DFT results

* I4 Pb1 Sn1 in P2/m, #10, free-standing 2D crystal, 1 layer thick: PBE+D3(BJ) E_f -0.81 eV atom⁻¹